Formula, Symmetry, Case, Theory, Volume [Å^3/atom]
CaAg2SnSe4, No. 82, -, LDA, 28
Zn2Hf2S5O, No. 1, -, PBEsol, 19
HfMoGe, No. 62, "biaxial ε∥ = +3%, (100) plane", HISS, 17
TiRu2RhAl2, No. 99, -, PBEsol, 14